DFT results

Calculations on a Si dangling bond with N_3 back-bonding and an added F, near the Si3N4/GaN interface on the polar faces (N-face (000-1) GaN/a-Si3N4 interface 2, 5.1 Å into the Si3N4) with r2SCAN meta-GGA (remark: one site in one model; shallow levels aren't counted; a lower structure may be missing) yield a stable charge state across the GaN band gap of 0.00 e.

With HISS, we obtain for a complex of one oxygen vacancy and 2 fluorine atoms near the interface of SiO2 on the polar surfaces of GaN (N-face (000-1) GaN/a-SiO2 interface 2, 1.4 Å into the SiO2) (remark: one site in one model; shallow levels aren't counted) a stable charge state across the GaN band gap of 0.00 e.

With HISS, we obtain for C on N's site with added H near the interface of pseudomorphic Al0.25Ga0.75N on GaN(0001) (3.6 Å into the Al0.25Ga0.75N from interface 1, the Ga face, (0001), of GaN against Al0.25Ga0.75N) (remark: one site in one model; shallow levels aren't counted) a stable charge state across the GaN band gap of 0.00 e.